formula; case; theory; remark; quadrupole coupling C_Q of ⁶⁷Zn [MHz]; field-gradient asymmetry η
a-InGaZnO4 (cooling rate 3 K/ps); Zn atom (bonded to 4 O at 1.94 to 2.12 Å), no defects, quench #1; r2SCAN; "such values missed their lab check; a learned potential made the glass"; 15.9; 0.48